Calculated properties

## monoclinic HfO2 in P2_1/c, Ti at the Hf position, N↑ − N↓ equivalent to 0 μB at q = 0 and 1 μB at q = -1
HSE results
remark: such energies were too low in their lab check
Eem for electron capture at q = 0 (vertical, if radiative): 0.94 eV
vertical photoionisation energy for electron release from charge state -1: 2.99 eV